Crystal  Symmetry  System  Method  Work function [eV]
PdBi  No. 194  (10$\bar{1}$2)-oriented surface  DFT-PBE  4.4
ψ-Au$_{3}$In$_{2}$  -  (10$\bar{1}$3)-oriented surface  r2SCAN+rVV10  4.6